Crystal, Space group, System, Functional, Remark, Result
Pd2Ta, "Immm, #71", -, TASK, not checked against measurements, ballistic conductance per area (across the (111) plane) 0.865 ×10¹⁵ S/m²; ballistic conductance per area (mean over all planes) 0.776 ×10¹⁵ S/m²
NiSiY, "Pnma, #62", "r2SCAN cell and atomic positions, with c > a > b", LAK, -, ballistic conductance per area (across the (111) plane) 0.546 ×10¹⁵ S/m²
LuSn2, Cmcm, "r2SCAN structure, axes c < a < b", LAK, -, ballistic conductance per area (across the (001) plane) 0.577 ×10¹⁵ S/m²; ballistic conductance per area (across the (100) plane) 0.491 ×10¹⁵ S/m²; ballistic conductance per area (across the (010) plane) 0.417 ×10¹⁵ S/m²; ballistic conductance per area (across the (110) plane) 0.484 ×10¹⁵ S/m²; ballistic conductance per area (across the (101) plane) 0.521 ×10¹⁵ S/m²; ballistic conductance per area (across the (011) plane) 0.577 ×10¹⁵ S/m²
Zr5AgSb3, P63/mcm, r2SCAN structure, GGA-PBEsol, -, ballistic conductance per area (across the (0001) plane) 0.415 ×10¹⁵ S/m²; ballistic conductance per area (across the (10-10) plane) 0.220 ×10¹⁵ S/m²; ballistic conductance per area (across the (11-20) plane) 0.222 ×10¹⁵ S/m²; ballistic conductance per area (across the (10-11) plane) 0.365 ×10¹⁵ S/m²
Ca3Pb, Pm-3m, r2SCAN structure, r2SCAN + spin-orbit coupling, "its Fermi surface is small, so slight doping could change this greatly; it has a gap, or nearly one, in some functional, so may be no metal; the lattice has imaginary phonons at 295 K in one or more functionals", ballistic conductance per area (across the (001) plane) 0.0420 ×10¹⁵ S/m²; ballistic conductance per area (across the (110) plane) 0.0424 ×10¹⁵ S/m²; ballistic conductance per area (across the (111) plane) 0.0436 ×10¹⁵ S/m²
PdSb2, Pa-3, r2SCAN structure, r2SCAN + spin-orbit coupling, -, ballistic conductance per area (across the (001) plane) 0.223 ×10¹⁵ S/m²; ballistic conductance per area (across the (110) plane) 0.224 ×10¹⁵ S/m²; ballistic conductance per area (across the (111) plane) 0.226 ×10¹⁵ S/m²
AsCu2, "P4/nmm, #129", r2SCAN-optimized geometry, HSE06 hybrid DFT, -, ballistic conductance per area (across the (001) plane) 0.576 ×10¹⁵ S/m²; ballistic conductance per area (across the (100) plane) 0.760 ×10¹⁵ S/m²; ballistic conductance per area (across the (110) plane) 0.759 ×10¹⁵ S/m²; ballistic conductance per area (across the (101) plane) 0.703 ×10¹⁵ S/m²; ballistic conductance per area (across the (111) plane) 0.729 ×10¹⁵ S/m²
rock-salt TiN, Fm-3m, -, r2SCAN meta-GGA, not checked against measurements, ballistic conductance per area (across the (001) plane) 1.13 ×10¹⁵ S/m²; ballistic conductance per area (across the (110) plane) 1.26 ×10¹⁵ S/m²; ballistic conductance per area (across the (111) plane) 1.32 ×10¹⁵ S/m²; ballistic conductance per area (mean over all planes) 1.25 ×10¹⁵ S/m²
H2Hf2Pd, "I4/mmm, #139", r2SCAN-optimized geometry, r2SCAN meta-GGA, -, ballistic conductance per area (across the (001) plane) 0.820 ×10¹⁵ S/m²; ballistic conductance per area (across the (100) plane) 0.876 ×10¹⁵ S/m²; ballistic conductance per area (across the (110) plane) 0.862 ×10¹⁵ S/m²; ballistic conductance per area (across the (101) plane) 0.885 ×10¹⁵ S/m²; ballistic conductance per area (across the (111) plane) 0.874 ×10¹⁵ S/m²
CdZr2, "I4/mmm, #139", r2SCAN-optimized geometry, r2SCAN meta-GGA, -, ballistic conductance per area (across the (001) plane) 0.440 ×10¹⁵ S/m²; ballistic conductance per area (across the (100) plane) 0.602 ×10¹⁵ S/m²; ballistic conductance per area (across the (110) plane) 0.627 ×10¹⁵ S/m²; ballistic conductance per area (across the (101) plane) 0.601 ×10¹⁵ S/m²; ballistic conductance per area (across the (111) plane) 0.627 ×10¹⁵ S/m²
orthorhombic tungsten diphosphide, -, "after r2SCAN structural relaxation, unit cell with a < c < b", r2SCAN meta-GGA, -, ballistic conductance per area (across the (001) plane) 0.211 ×10¹⁵ S/m²; ballistic conductance per area (across the (100) plane) 0.193 ×10¹⁵ S/m²; ballistic conductance per area (across the (010) plane) 0.109 ×10¹⁵ S/m²; ballistic conductance per area (across the (110) plane) 0.189 ×10¹⁵ S/m²; ballistic conductance per area (across the (101) plane) 0.192 ×10¹⁵ S/m²; ballistic conductance per area (across the (011) plane) 0.205 ×10¹⁵ S/m²
Hf6CoBi2, P-62m, r2SCAN structure, GGA-PBEsol, -, ballistic conductance per area (across the (0001) plane) 0.720 ×10¹⁵ S/m²; ballistic conductance per area (across the (10-10) plane) 0.195 ×10¹⁵ S/m²; ballistic conductance per area (across the (11-20) plane) 0.197 ×10¹⁵ S/m²; ballistic conductance per area (across the (10-11) plane) 0.640 ×10¹⁵ S/m²
As7Lu2Ni12, "P-6, #174", r2SCAN-optimized geometry, r2SCAN meta-GGA, -, ballistic conductance per area (across the (0001) plane) 0.410 ×10¹⁵ S/m²; ballistic conductance per area (across the (10-10) plane) 0.179 ×10¹⁵ S/m²; ballistic conductance per area (across the (11-20) plane) 0.180 ×10¹⁵ S/m²; ballistic conductance per area (across the (10-11) plane) 0.384 ×10¹⁵ S/m²
B2CoMo2, "Immm, #71", "r2SCAN-relaxed structure, a < b < c", r2SCAN + spin-orbit coupling, -, ballistic conductance per area (across the (001) plane) 0.579 ×10¹⁵ S/m²; ballistic conductance per area (across the (100) plane) 0.711 ×10¹⁵ S/m²; ballistic conductance per area (across the (010) plane) 0.801 ×10¹⁵ S/m²; ballistic conductance per area (across the (110) plane) 0.735 ×10¹⁵ S/m²; ballistic conductance per area (across the (101) plane) 0.695 ×10¹⁵ S/m²; ballistic conductance per area (across the (011) plane) 0.748 ×10¹⁵ S/m²
Hf5In4Rh2, "Pbam, #55", "r2SCAN-relaxed structure, c < a < b", LAK, -, ballistic conductance per area (across the (001) plane) 0.359 ×10¹⁵ S/m²; ballistic conductance per area (across the (100) plane) 0.125 ×10¹⁵ S/m²; ballistic conductance per area (across the (010) plane) 0.0762 ×10¹⁵ S/m²; ballistic conductance per area (across the (110) plane) 0.119 ×10¹⁵ S/m²; ballistic conductance per area (across the (101) plane) 0.336 ×10¹⁵ S/m²; ballistic conductance per area (across the (011) plane) 0.353 ×10¹⁵ S/m²
Ge5Ir3Y2, "Ibam, #72", "r2SCAN-relaxed structure, c < a < b", HSE06 hybrid DFT, -, ballistic conductance per area (across the (001) plane) 0.246 ×10¹⁵ S/m²; ballistic conductance per area (across the (100) plane) 0.221 ×10¹⁵ S/m²; ballistic conductance per area (across the (010) plane) 0.259 ×10¹⁵ S/m²; ballistic conductance per area (across the (110) plane) 0.254 ×10¹⁵ S/m²; ballistic conductance per area (across the (101) plane) 0.242 ×10¹⁵ S/m²; ballistic conductance per area (across the (011) plane) 0.252 ×10¹⁵ S/m²
GaLuPt, "Pnma, #62", "r2SCAN cell and atomic positions, with c > a > b", r2SCAN + spin-orbit coupling, -, ballistic conductance per area (across the (001) plane) 0.312 ×10¹⁵ S/m²; ballistic conductance per area (across the (100) plane) 0.547 ×10¹⁵ S/m²; ballistic conductance per area (across the (010) plane) 0.494 ×10¹⁵ S/m²; ballistic conductance per area (across the (110) plane) 0.531 ×10¹⁵ S/m²; ballistic conductance per area (across the (101) plane) 0.492 ×10¹⁵ S/m²; ballistic conductance per area (across the (011) plane) 0.459 ×10¹⁵ S/m²
Al3Zr2, "Fdd2, #43", "r2SCAN-relaxed structure, c < a < b", LAK, -, ballistic conductance per area (across the (111) plane) 0.430 ×10¹⁵ S/m²
AgPb3Zr5, "P63/mcm, #193", r2SCAN-optimized geometry, GGA-PBEsol, -, ballistic conductance per area (across the (0001) plane) 0.568 ×10¹⁵ S/m²; ballistic conductance per area (across the (10-10) plane) 0.245 ×10¹⁵ S/m²; ballistic conductance per area (across the (11-20) plane) 0.246 ×10¹⁵ S/m²; ballistic conductance per area (across the (10-11) plane) 0.473 ×10¹⁵ S/m²
orthorhombic TNSe, -, "r2SCAN-relaxed structure, a < b < c", GGA-PBEsol, "without dispersion, so weakly bound layers or chains may lie too far apart", ballistic conductance per area (across the (001) plane) 0.0330 ×10¹⁵ S/m²; ballistic conductance per area (across the (100) plane) 0.138 ×10¹⁵ S/m²; ballistic conductance per area (across the (010) plane) 0.0187 ×10¹⁵ S/m²; ballistic conductance per area (across the (110) plane) 0.133 ×10¹⁵ S/m²; ballistic conductance per area (across the (101) plane) 0.135 ×10¹⁵ S/m²; ballistic conductance per area (across the (011) plane) 0.0278 ×10¹⁵ S/m²
carrollite (copper cobalt sulfide), -, r2SCAN-optimized geometry, LAK, -, ballistic conductance per area (across the (001) plane) 0.367 ×10¹⁵ S/m²; ballistic conductance per area (across the (110) plane) 0.368 ×10¹⁵ S/m²; ballistic conductance per area (across the (111) plane) 0.369 ×10¹⁵ S/m²
D022 Ni3Ta, "I4/mmm, #139", r2SCAN-optimized geometry, GGA-PBEsol, -, ballistic conductance per area (across the (001) plane) 0.502 ×10¹⁵ S/m²; ballistic conductance per area (across the (100) plane) 0.564 ×10¹⁵ S/m²; ballistic conductance per area (across the (110) plane) 0.614 ×10¹⁵ S/m²; ballistic conductance per area (across the (101) plane) 0.552 ×10¹⁵ S/m²; ballistic conductance per area (across the (111) plane) 0.600 ×10¹⁵ S/m²
Ni4Sc3Si4, "Immm, #71", "r2SCAN-relaxed structure, a < b < c", LAK, -, ballistic conductance per area (across the (111) plane) 0.363 ×10¹⁵ S/m²
H4HfV2, "I41/a, #88", r2SCAN-optimized geometry, LAK, -, ballistic conductance per area (across the (001) plane) 0.426 ×10¹⁵ S/m²; ballistic conductance per area (across the (100) plane) 0.552 ×10¹⁵ S/m²; ballistic conductance per area (across the (110) plane) 0.542 ×10¹⁵ S/m²; ballistic conductance per area (across the (101) plane) 0.543 ×10¹⁵ S/m²; ballistic conductance per area (across the (111) plane) 0.547 ×10¹⁵ S/m²